Computed values

[r2SCAN+rVV10] KMo3S3 (P63/m): formation energy = -0.94 eV/atom